phosphorus segregated at the Cu(111)∥N-terminated wz-AlN(0001̄) coincidence interface (interfacial solute density of one atom per 0.72 nm², 13:9 surface cells in coincidence at 13.9°, AlN side strained by -2.2% and -2.2%) was studied in RPBE (remark: the same calculation in r2SCAN missed its lab check; an idealized interface, with no sites tried inside the AlN; the cell's two interfaces act on each other across the thin layer; the fracture surfaces are metastable; the conductor would break within itself first; includes a transfer of charge that parted faces wouldn't have), where its Rice-Wang change in the work of separation per solute atom (negative if embrittling) (solute on the AlN fracture surface) equals -2.95 eV.
Within TASK on r2SCAN geometries, AlP (F-43m) with Si on 3.12% of the Al sites (7.6×10²⁰ cm⁻³) (periodic array of neutral dopants, at the undoped r2SCAN lattice, no spin-orbit coupling) (remark: not checked against measurements) is found to have a Fermi level above the conduction band edge (undoped host with as many electrons in rigid bands) of 0.370 eV and a density of states at the Fermi level (undoped host with as many electrons in rigid bands) of 3.5e+21 per eV per cm³.
The complex formed by zinc incorporated on the tin sublattice and zinc incorporated on the tin sublattice (Zn_Sn–Zn_Sn) in cassiterite (SnO₂) (charge -3, spin 1/2, about Cs symmetry, nucleus: Sn with 6 O at 2.05 to 2.07 Å, 4.81 Å from the atom with the most spin, mean of 2 alike) was studied in DD-PBE0 on HSE06 geometries (remark: the isotropic part lacks core polarization), where its isotropic ¹¹⁹Sn hyperfine coupling a equals 7.95 MHz and its axial ¹¹⁹Sn hyperfine coupling b (A∥ = a + 2b) equals -0.78 MHz.
The band of the Ru-F stretch of F bonded to Ru and W (mixed with the skeletal bend at W bonded to five F and three Ru; one mode per cell) at the reacting site after the step WF6 → WF5* + F* on clean Ru(0001) (supercell cross-section 1.0 nm²) was studied in r2SCAN+rVV10 (remark: not checked against measurements; the product may have lower forms), where its infrared intensity (per cell, field normal to the surface) equals 14 km/mol.
gaseous W(NtBu)(NMe2) (name: (tert-butylimido)(dimethylamido)tungsten) was studied in G0W0@ωB97X-D3(BJ)//ωB97X-D3(BJ) (remark: not checked against measurements; a ground state's spin is unsure), where its binding energy of occupied level 19 (counted from the highest, with levels of like energy grouped) equals 15.0 eV, its binding energy of occupied level 20 (counted from the highest, with levels of like energy grouped) equals 15.4 eV, its binding energy of occupied level 21 (counted from the highest, with levels of like energy grouped) equals 15.7 eV, its binding energy of occupied level 22 (counted from the highest, with levels of like energy grouped) equals 16.1 eV, its binding energy of occupied level 23 (counted from the highest, with levels of like energy grouped) equals 17.4 eV and its binding energy of occupied level 24 (counted from the highest, with levels of like energy grouped) equals 20.2 eV.
Within r2SCAN on r2SCAN+rVV10 geometries, a C atom (in C2H6In; bonded to 3 H and In; C-In 2.17 Å) of reacted InMe3 (split into C2H6In (on In and P) and CH3 (on P)) on bare InP(110) (coverage 0.68 per nm²) (remark: other products may be lower) is found to have a Bader charge of C (ground state) of -0.36 e, a Bader charge of C (with the core hole, counting its charge) of -1.17 e and an adsorbate's gain of Bader electrons with the core hole (which overstates the charge transfer) of 0.39.
Within binary-encounter-Bethe (BEB) theory on G0W0 levels//ωB97X-D3(BJ), gaseous MoCl2(OEt) (name: dichloro(ethoxo)molybdenum) (remark: not checked against measurements) is found to have an electron-impact ionization rate coefficient (Maxwellian electrons, kT = 2 eV) of 5.3e-16 m³/s, an electron-impact ionization rate coefficient (Maxwellian electrons, kT = 3 eV) of 4.2e-15 m³/s, an electron-impact ionization rate coefficient (Maxwellian electrons, kT = 5 eV) of 2.7e-14 m³/s and an electron-impact ionization rate coefficient (Maxwellian electrons, kT = 10 eV) of 1.4e-13 m³/s.
The complex formed by nitrogen incorporated on the oxygen sublattice and silicon incorporated on the yttrium sublattice (N_O–Si_Y) in cubic Y₂O₃ (charge +3, C1 symmetry, local vibrational mode: the 3rd highest of 5) was studied in PBEsol at r2SCAN's lattice (remark: its lab check passed, but had no case like this), where its harmonic wavenumber equals 824 cm-1.
Within r2SCAN on HSE06 geometries, the complex formed by indium incorporated on the gallium sublattice and lithium incorporated on the gallium sublattice (In_Ga–Li_Ga) in Ga1 N1 (net charge -1, electron spin 1/2, roughly Cs local symmetry) is found to have a net spin on all the Ga atoms of -0.03 electrons, a net spin on all the In atoms of 0.00 electrons, a net spin on all the Li atoms of 0.02 electrons and a net spin on all the N atoms of 1.01 electrons.
Within LAK with a full core hole on r2SCAN geometries, an O atom (neighbours Zn at 1.98 Å (which has 4 O), Zn at 2.00 Å (4 O), In at 2.15 Å (5 O), In at 2.25 Å (6 O); 2.56 Å from the defect) at an O vacancy (charge 0; the missing O was bonded to 1 In and 2 Zn; nearest metals Zn at 1.6 Å, Zn at 1.6 Å, In at 2.1 Å, Zn at 2.8 Å and In at 3.0 Å) in In-Ga-Zn oxide (amorphous, 1:1:2 metal atomic ratio) (broadened by 1 eV, energy scale aligned to the experimental peak of ZnO) (remark: not checked against measurements; a learned potential made the glass) is found to have a peak cross-section of the O K-edge absorption (1st of 2 peaks) of 0.78 Mb and a peak cross-section of the O K-edge absorption (2nd of 2 peaks) of 0.82 Mb.
Boron incorporated on the tellurium sublattice (B_Te) in Te1 Zn1 was studied in HSE06 (remark: a charge may not be stable), where its highest stable charge equals 1 e.
The reaction C2H5* + H* → C2H6(g) (recombinative desorption) at two bonded surface atoms (In-C2H5 and N-H) on InN (112̄0) surface, otherwise clean (periodic surface cell, 1.40 nm²) was studied in transition-state theory on HSE06-D3(BJ)//r2SCAN+rVV10 (remark: r2SCAN+rVV10 missed its lab check on barriers), where its log10 of the rate constant of crossing the barrier in s⁻¹ (400 °C) equals -1.2, its log10 of the rate constant of crossing the barrier in s⁻¹ (550 °C) equals 1.4 and its log10 of the rate constant of crossing the barrier in s⁻¹ (700 °C) equals 3.2.
Within ωB97X-D3(BJ), gaseous MnCp(CO)2(NH3)⁺ (doublet, cation of: amminedicarbonyl(cyclopentadienyl)manganese) is found to have a shortest Mn-C distance (center to ligand) of 1.883 Å, a longest Mn-C distance (center to ligand) of 2.170 Å, a Mn-N distance of 2.072 Å, a C-Mn-C angle of 87 degrees, a C-Mn-Cp angle of 122 degrees and a C-Mn-N angle of 95 degrees.
an O vacancy with 2 N in place of 2 O beside it near the interface of Al2O3 on cation-terminated In0.5Ga0.5As(001) (In₀.₅Ga₀.₅As side, 0.1 Å from interface 1, i.e. the upper (001) face of In₀.₅Ga₀.₅As with cation termination meeting Al₂O₃) was studied in HSE06 (remark: one site in one model), where its net spin moment (charge state -1) equals 1 μB and its largest Hirshfeld spin of one atom, on N (charge state -1) equals 0.66 μB.
Within HSE06, sodium incorporated on the strontium sublattice (Na_Sr) in Aurivillius-phase SrBi₂Ta₂O₉ (Cmc2₁) is found to have a distance from the Na atom to its nearest neighbour, O (charge +1) of 2.46 Å, a displacement of the Na atom from the lattice site (charge +1) of 0.14 Å, a distance from the Na atom to its nearest neighbour, O (charge -1) of 2.54 Å and a displacement of the Na atom from the lattice site (charge -1) of 0.07 Å.
The complex formed by aluminum incorporated on the zinc sublattice and tin incorporated on the zinc sublattice (Al_Zn–Sn_Zn) in O1 Zn1 (charge +1, Cs symmetry, atom: the defect's Al, with 4 O as neighbours) was studied in r2SCAN (remark: the structure may be metastable in r2SCAN), where its single-atom (Einstein) wavenumber (stiffest axis, with all other atoms held) equals 521 cm-1, its single-atom (Einstein) wavenumber (middle axis, with all other atoms held) equals 510 cm-1 and its single-atom (Einstein) wavenumber (softest axis, with all other atoms held) equals 492 cm-1.
Within LAK ΔSCF on r2SCAN geometries, an O atom (of a hydroxyl; neighbours Zn at 1.91 Å (which has 3 O), Zn at 1.95 Å (4 O); H at 0.968 Å; 0.97 Å from the defect) at interstitial H (charge +1; as a hydroxyl; nearest metals Zn at 2.5 Å, Zn at 2.6 Å, Ga at 3.3 Å, Zn at 3.4 Å and In at 3.4 Å) in InGaZnO₄ (amorphous, low density, 5.24 g/cm³) (remark: a learned potential made the glass; includes a lasting rearrangement of the glass; without the cell's charged background, about 0.2 eV higher per unit of positive charge) is found to have a core-level O 1s binding-energy shift (relative to its element's mean in the defect-free film) of 1.11 eV.
interstitial oxygen near the interface of SiO₂ with Si₀.₅Ge₀.₅(001) pseudomorphically strained to Si (d = 0.9 Å from interface 2 into Si₀.₅Ge₀.₅, q = 0: 2 Si neighbours, q = -2: 2 Si neighbours) was studied in HSE06 (remark: one site in one model; shallow levels aren't counted; the defect moves or rebonds away from this site), where its stable charge across the gap of Si0.5Ge0.5 equals 0.00 e.
Within HISS, V_O with added S near the a-Al₂O₃/a-SiO₂ interface (distance from interface 1 into the amorphous Al₂O₃: 0.6 Å) (remark: one site in one model; shallow levels aren't counted; includes a wider rearrangement of the stack; a more oxidized form may be more stable; its depth differs with its charge) is found to have a stable charge with the Fermi level at the VBM of amorphous Al2O3 of 3 e and a stable charge with the Fermi level at the CBM of amorphous Al2O3 of 0.00 e.
Al3Sc (Pm-3m) (L12 structure, in biaxial tension in (111), equal strains in the plane, free along its normal) was studied in r2SCAN (remark: past the first instability in r2SCAN), where its distance between the Al-Al neighbours that the load stretches most (at 12% biaxial strain) equals 3.233 Å, its distance between the Al-Al neighbours that the load stretches most (at 14% biaxial strain) equals 3.291 Å, its distance between the Al-Al neighbours that the load stretches most (at 16% biaxial strain) equals 3.349 Å, its distance between the Al-Al neighbours that the load stretches most (at 18% biaxial strain) equals 3.407 Å, its distance between the Al-Al neighbours that the load stretches most (at 20% biaxial strain) equals 3.464 Å and its distance between the Al-Al neighbours that the load stretches most (at 22% biaxial strain) equals 3.522 Å.
Li on Al's site next to Ti on Al's site in wurtzite AlN (P63mc) (charge 0, spin 1/2, about Cs symmetry) was studied in PBEsol on HSE06 geometries, where its net spin on all the Al atoms equals 0.02 electrons, its net spin on all the Li atoms equals 0.02 electrons, its net spin on all the N atoms equals 0.95 electrons and its net spin on all the Ti atoms equals 0.00 electrons.
interstitially incorporated H close to where the Al₂O₃ film meets the 4H-SiC(0001) substrate (0.4 Å from interface 2 on the amorphous Al₂O₃ side, C face (0001̄) of 4H-SiC, q = +1: 1 C bonds, q = -1: 1 C bonds) was studied in r2SCAN (remark: one site in one model; includes a wider rearrangement of the stack; the H stays a proton, with its electrons on the stack's own atoms; the same calculation in HSE06 missed its lab check), where its effective correlation energy U (charge 0) equals -3.57 eV.
Within ωB97M-V/C-PCM//B3LYP-D4, the cleavage of the Ga–P bond by H₃PO₄ in water for the Ga(OH)₂(H₂O)-PH₂ cluster model of GaP (2 additional explicit water molecules, 1 M etchant, pathway in which the metal first binds the incoming group) (remark: this method missed its lab check; in ωB97M-V/SMD it lies below a neighboring minimum, so is no barrier from that side; includes the metal's uptake of water; the metal may hold too few waters) is found to have a Gibbs energy of the third transition state relative to the separated reactants (Ga-P breaks, 25 °C) of -26.7 kJ/mol.
Within DD-RSH-CAM, rhenium incorporated on the magnesium sublattice (Re_Mg) in cubic ordered Mg₀.₂₅Zn₀.₇₅Se (P4̄3m) (alloy with an ordered atomic arrangement) (remark: spin-orbit coupling matters here, and is left out; less sure for a partly filled d or f shell) is found to have a transition level above valence band (+3/+2) of 0.38 eV, a transition level below conduction band (+3/+2) of 2.99 eV, a transition level above valence band (+2/+1) of 0.94 eV, a transition level below conduction band (+2/+1) of 2.43 eV, a transition level above valence band (+1/0) of 1.61 eV and a transition level below conduction band (+1/0) of 1.76 eV.